Simulation summary

With PBEsol ΔSCF on r2SCAN+rVV10 geometries, we obtain for an N atom (in C6H19AlN3; bonded to H, 2 C and Al; donating an H bond to O) of reacted Al(NMe2)3 (turned into C6H19AlN3 (with H from the slab, on Hf and O)) on a-HfO2 functionalized with OH at 6.7 groups/nm² (adsorption density 0.84 nm⁻²) (remark: not checked against measurements; one small patch, and a learned potential made the glass; other products may be lower) a N 1s XPS chemical shift from N bound to 2 C and one Al in gas-phase Al[N(CH3)2]3 of 1.71 eV. Calculations on a free-standing 1.19 nm thick (111) film of Ag (Fm-3m) (5 atomic layers, with 6.9 N atoms/nm² adsorbed in an ordered layer on the top face, 300 K, current along [10-1]) with PBEsol on rescaled r2SCAN geometries (remark: not checked against measurements; functionals differ widely on its moments) yield a width-normalised Sharvin conductance G_Sh/W of 8.44 G₀/nm, a ballistic conductance per unit area of 0.559 ×10¹⁵ S/m², a ballistic conductance per area normalized to the bulk value of 0.605, a conductivity normalised by its bulk value at the same constant τ of 0.365 and a G_bal/G_bal,clean along the same crystal direction of 0.603. Calculations on the etch step (*O)3SiF + HF(g) + HF(g) → (*O)2SiF2 + *OH + HF(g) (HF breaking the Si-O back bond, with a second HF as the proton's relay) on amorphous SiO2 with 4.1 F per nm² (at the Si that starts bonded to F at 1.56, O at 1.61, O at 1.62 and O at 1.64 Å, whose 1.64 Å bond breaks, 1.45 nm² cell) with HSE06-D3(BJ)//r2SCAN+rVV10 with a ωB97M-V cluster correction (remark: not checked against measurements; one patch of a glass that a learned potential made; one site of one small amorphous model; the surface is metastable, as it has a lower form) yield a total adsorption energy of the two co-adsorbed reactants (negative for exothermic adsorption) of -0.64 eV, an E_rxn (non-interacting products minus non-interacting reactants) of -1.20 eV, a reaction energy before product desorption (relative to isolated reactants) of -1.53 eV and a desorption energy of the gas-phase product of 0.33 eV. Calculations on In (I4/mmm) (body-centred tetragonal structure, in shear on (011) along [100], other stresses relaxed) with RPBE (remark: the same calculation in r2SCAN missed its lab check; in r2SCAN the structure is unstable, or nearly so, even before it's strained; so low a stress is rough, and there may be a later peak; the functionals may not fail in the same way; earlier instabilities weren't tested) yield a τ_ideal (true shear stress, first peak) of 0.46 GPa. With r2SCAN, we obtain for B diffusion along the Σ3 (110) twist grain boundary in bcc W (remark: this method missed its lab check) an energy of B in the substitutional position above its ground-state configuration there of 1.51 eV and an energy difference between interstitial B and the most stable state of B there of 0.00 eV. With rev-vdW-DF2, we obtain for Al6 adsorbed on single-layer 1T-HfS2 (lowest-energy structure found, unreacted with the surface) (remark: the same calculation in r2SCAN+rVV10 missed its lab check; a larger cell may hold a lower, longer shape) an energy per atom to break the cluster up completely into isolated adatoms on the surface of -0.10 eV, a binding energy of one atom to the rest of the adsorbed cluster, relative to an isolated adatom (positive if bound) of 0.06 eV, an excess energy per atom relative to the bulk metal of 0.91 eV, a binding energy per atom relative to free atoms (positive = bound) of 2.44 eV and an energy required to break up into separate 3- and 3-atom clusters on the surface of -0.06 eV. Calculations on a C atom (in C4H10Ga; bonded to 2 H, C and Ga; one of 2 alike) of the adsorbed product of the step O-H* + GaEt3 → O-GaEt2* + C2H6 on rutile SnO2(110) bearing terminal and bridging OH at 4.7 and 4.7 nm⁻² respectively (adsorption density 0.78 nm⁻²) with HSE06 ΔSCF on r2SCAN+rVV10 geometries (remark: its lab check passed, but had no case like this; the product may have lower forms) yield a C 1s BE (vs. E_vac of the adsorbate-free surface, one-point calibration to experiment) of 288.69 eV. Calculations on cyclo[CH2CH2CH2CH2CH2CH2CH2CH2]/θ-CuAl2(101), Al/Cu termination with rev-vdW-DF2 yield a longest carbon-carbon bond length in the adsorbate of 1.54 angstrom. Calculations on an O vacancy with 2 N in place of 2 O beside it near the interface of amorphous Al2O3 on amorphous SiO2 (1.2 Å into the amorphous Al2O3 from interface 1) with HISS (remark: one site in one model; includes a wider rearrangement of the stack; an unsure charge correction; the same calculation in HSE06 missed its lab check) yield a thermodynamic transition level ε(0/-1) relative to the valence band maximum of amorphous Al2O3 of 4.49 eV and a thermodynamic transition level ε(-1/-2) relative to the valence band maximum of amorphous Al2O3 of 5.05 eV. Calculations on gaseous TiCl3(NC4H8) (name: trichloro(pyrrolidino)titanium) with binary-encounter-Bethe (BEB) theory on G0W0 levels//ωB97X-D3(BJ) (remark: not checked against measurements) yield a total electron-impact ionization cross section Q_ion(70 eV) of 26.5 Å², a total electron-impact ionization cross section Q_ion(100 eV) of 25.7 Å², a total electron-impact ionization cross section Q_ion(200 eV) of 20.3 Å², a total electron-impact ionization cross section Q_ion(500 eV) of 11.8 Å² and a total electron-impact ionization cross section Q_ion(1000 eV) of 7.14 Å². With RPBE//r2SCAN+rVV10, we obtain for the reaction PH2* + H* → PH* + H2(g) (elimination from an adsorbed fragment; the group's H leaves with the other site's H) at two bonded surface atoms (Ge-PH2 and Ge-H) on otherwise saturated H/Si(110) surface (simulation box cross-sectional area: 1.25 nm2) (remark: not checked against measurements) an activation energy of 1.89 eV and an overall activation energy (maximum energy increase from any state to any later state, including desorption) of 1.89 eV. Calculations on an O atom (neighbours In at 2.10 Å (which has 6 O), In at 2.16 Å (5 O), In at 2.17 Å (6 O); 3.9 Å from the defect) at an O vacancy holding one H (charge -1; as H on metal; the missing O was bonded to 1 In and 3 Zn; nearest metals Zn at 1.9 Å, Zn at 2.1 Å, In at 2.3 Å, Zn at 2.4 Å and Zn at 2.8 Å) in amorphous In-Zn oxide (In:Zn = 1:2) with HSE06 on r2SCAN geometries (remark: such values missed their lab check; a learned potential made the glass; it may ionize in a larger cell; metals trap two of the electrons, and in HSE06 such forms are almost never as stable as charge +1; the sign means little, as η is near 1) yield a C_Q (e²qQ/h) of ¹⁷O of -3.77 MHz and a η (EFG) of 0.95. With r2SCAN, we obtain for a Ga atom (bonded to 5 O; 2.50 Å from the defect) at two interstitial H from a split H2 (charge 0; as one H on metal and a hydroxyl; the metals nearest to either H are In at 1.7 Å, Ga at 2.5 Å, In at 2.7 Å, In at 2.8 Å and In at 3.0 Å) in amorphous In-Ga oxide (In:Ga = 2:1) (remark: not checked against measurements; a learned potential made the glass; with the core hole its sign may differ) an initial-state Ga 1s binding energy relative to the average for gallium in the defect-free film of -0.15 eV and an initial-state gallium 1s core-electron binding energy minus that of the same atom without the defect of 0.27 eV. Calculations on the reaction Al(CH3)3* → Al(CH3)2* + CH3* on Rh(211) precovered with 7.5 CH3 per nm² (1.07 nm² cell) with r2SCAN+rVV10//rev-vdW-DF2 (remark: the same calculation in rev-vdW-DF2 missed its lab check on clean surfaces' barriers; an adsorbed state may be short-lived; it may split as it lands; the layer rearranges into a higher form than its reference, and a lower one may exist; the slab's lower magnetic state isn't used) yield a forward barrier E_a,fwd, referenced to the adsorbed reactant of 0.69 eV. With r2SCAN+rVV10, we obtain for ZnS, layered hexagonal, buckling suppressed by constraint, Mg dopant on 50% of cation sites (stress-free, Zn24Mg24S48 SQS supercell, one configuration) an effective coordination number of zinc of 3.8, an average bond distance of Zn to its bonded neighbors of 2.361 angstrom, an effective coordination number of magnesium of 4.6, an average bond distance of Mg to its bonded neighbors of 2.499 angstrom, an effective coordination number of sulfur of 4.1 and an average bond distance of S to its bonded neighbors of 2.429 angstrom. With HSE06, we obtain for Y on Ti's site in cubic SrTiO3 (Pm-3m) (remark: not checked against measurements) a highest stable charge state of 1 e. Calculations on diffusion of the pair of substitutional Si and a vacancy on Ru sites along the Σ5 (210)[001] symmetric tilt grain boundary in CsCl-type RuAl with PBEsol (remark: not checked against measurements) yield a diffusion barrier along [001] of 2.65 eV. Calculations on Si(OEt)4 adsorbed on hydroxylated β-Ga2O3(010), with 5.8 terminal OH and 5.8 bridging OH per nm² (coverage 0.73 × 10¹⁴ cm⁻², molecular state) with RPBE-D3//r2SCAN+rVV10 (remark: not checked against measurements) yield an adsorption energy, defined as E(adsorbate/surface) − E(surface) − E(free adsorbate) of -0.96 eV. Calculations on an intermediate of the gas-phase ligand exchange Nb((CH3)3CN)(N(CH3)2)3 + BCl3 → Nb((CH3)3CN)(N(CH3)2)2Cl + BCl2N(CH3)2 (singlet state, old and new bonds both present) with PBE0-D3(BJ)//ωB97X-D3(BJ) (remark: not checked against measurements) yield a H − H(separated reactants) at 298 K of -178.3 kJ/mol. Calculations on vanadium on the hafnium site in hafnium nitride (HfN) (Fm-3m, cubic) (chemical-potential range limited by precipitation of the pure elements or by vacancies forming spontaneously, without other compounds as competing phases) with PBEsol on r2SCAN geometries (remark: not checked against measurements) yield a solution energy of V under Hf-rich conditions, relative to bulk V of 1.43 eV and a solution energy of V under N-rich conditions, relative to bulk V of -0.46 eV. Calculations on the reaction P=O + HCl → P(Cl)-OH of one molecule with one P=O bond in phosphosilicate glass with one P to eight Si (modelled as Si32P4O74) (mean over 3 typical bonds) with PBE0-D3(BJ) on r2SCAN+rVV10 geometries (remark: the same calculation in r2SCAN+rVV10 missed its lab check on reaction energies; the glass is a bond-switching model; many such bonds gave no path) yield a net reaction energy E_rxn (reference: molecule in vacuum and empty glass matrix, negative values favorable) of 0.87 eV. With r2SCAN-D4//ωB97X-D3(BJ), we obtain for gas-phase H2S oxidative addition at the rhodium center of [Rh(acac)(CO)] affording [RhH(acac)(SH)(CO)] (acac: acetylacetonate) (remark: the same calculation in ωB97M-V missed its lab check on transition metals' reaction enthalpies) a ΔH_r(T = 298 K) of -143.1 kJ/mol. With binary-encounter-Bethe (BEB) theory on G0W0 levels//ωB97X-D3(BJ), we obtain for gaseous RuO2 (name: ruthenium dioxide) (remark: not checked against measurements) a maximum total electron-impact ionization cross section of 8.67 Å² and an electron energy at the ionization cross section maximum of 88 eV. With r2SCAN+rVV10, we obtain for the etch step CF3I(g) → CF3 (on 1 O) + I (on 1 Al), with the surface's O-Al and O-Al formed (CF3I breaking its C-I bond) on adsorbate-free (0001) surface of alpha-phase Al2O3 (simulation box with 1.37 nm² in-plane area) (remark: the saddle may be that of another motion) a zero-point contribution to the activation barrier measured from the adsorbed reactant of 0.00 eV and a ΔE_ZPE of the transition state vs. separated reactants of 0.01 eV. Calculations on interstitial H in amorphous In-Si-Zn oxide (In:Si:Zn = 3:1:2) (mean over sites) with DD-PBE0 (remark: a learned potential made the glass; not checked against measurements; some of its traps are shallow in r2SCAN, and may ionise in a larger cell) yield a (+/-) charge transition level below the CBM of -0.14 eV and a thermodynamic transition level ε(+1/-1) measured downwards from the CBM, after any downhill hop in each charge state of -0.13 eV. Calculations on a regular near-interface Si–Si bond in SiO2/Si0.5Ge0.5(001) (Si0.5Ge0.5 pseudomorphic to Si) (1.6 Å into the Si0.5Ge0.5 from interface 1, total charge 0, reaction: Si-Si + NH3 → Si-NH2 + H-Si) with r2SCAN+rVV10 + transition-state theory with a kT/h prefactor (remark: one path at one site in one model; an end point may not be fully relaxed; not checked against measurements) yield a log10(k_rev/s⁻¹) with zero-point energy correction at 125 °C of -7.8 and a log10(k_rev/s⁻¹) with zero-point energy correction at 400 °C of 0.9. Calculations on the reactant complex of the gas-phase abstraction Al(CH3CH(CH3)O)(CH3)2 + CF3 → Al(CH3CH(CH2)O)(CH3)2 + CHF3 (2S+1 = 2) with PW6B95-D3(BJ)//ωB97X-D3(BJ) (remark: not checked against measurements) yield a H − H(separated reactants) at 298 K of -15.3 kJ/mol. Calculations on F trapped at a vacancy of Mo in MoSi2 (I4/mmm) with RPBE on rescaled r2SCAN geometries (remark: not checked against measurements) yield a log₁₀(N_vac/N_host) for a trapped F fraction of 0.5 at T = 100 °C of -56.1, a log₁₀(N_vac/N_host) for a trapped F fraction of 0.5 at T = 400 °C of -31.1 and a log₁₀(N_vac/N_host) for a trapped F fraction of 0.5 at T = 800 °C of -19.6. Calculations on F on N's site next to Mg on Ga's site in wurtzite GaN (P63mc) (charge 0, spin 1/2, about C1 symmetry, nucleus: N with 4 Ga at 1.93 to 1.95 Å, 1.95 Å from the atom with the most spin) with HSE06 (remark: this charge is never the stable one) yield a smallest-magnitude principal value of the ¹⁴N hyperfine tensor of 30.2 MHz, an intermediate-magnitude principal value of the ¹⁴N hyperfine tensor of 30.5 MHz, a largest-magnitude principal component of the nitrogen-14 hyperfine interaction of 40.9 MHz and a part of the ¹⁴N hyperfine constant a_iso due to core-electron spin polarization of -2.96 MHz. Calculations on gaseous TaF5(NMe3) (name: pentafluoro(trimethylamine)tantalum) with G0W0@ωB97X-D3(BJ)//ωB97X-D3(BJ) (remark: not checked against measurements) yield an ionization energy of occupied level 1, counted from the highest, degenerate levels grouped of 11.8 eV, an ionization energy of occupied level 2, counted from the highest, degenerate levels grouped of 13.9 eV, an ionization energy of occupied level 3, counted from the highest, degenerate levels grouped of 13.9 eV, an ionization energy of occupied level 4, counted from the highest, degenerate levels grouped of 14.0 eV, an ionization energy of occupied level 5, counted from the highest, degenerate levels grouped of 14.2 eV and an ionization energy of occupied level 6, counted from the highest, degenerate levels grouped of 14.5 eV. Calculations on a potassium interstitial (K_i) in stibnite (antimony trisulfide) with r2SCAN+rVV10 (remark: this charge state isn't settled) yield a Bader charge of the K atom in charge state -1 of 0.76 e. Calculations on a bilayer of GaSe-type GaInTe2 (Te-In-Ga-Te from the bottom) on GaSe-type GaInTe2 (Te-Ga-In-Te from the bottom) in AbbA BccB stacking (stacking notation starts at the bottom, capitals mark anions) with r2SCAN+rVV10 (remark: not checked against measurements) yield a vertical separation between the closest atomic planes of neighboring layers of 3.444 angstrom, a change in electrostatic potential from the bottom vacuum to the top vacuum of -25.8 mV, an interlayer shear phonon frequency with the layers treated as rigid of 11.3 cm⁻¹, an interlayer breathing frequency ω_LB in the rigid-layer model of 20.1 cm⁻¹, an atom-averaged electrostatic potential of the upper layer minus that of the lower layer of -27.2 mV and a sheet density of electrons donated by the lower layer to the upper layer of 0.81 ×10¹² cm⁻².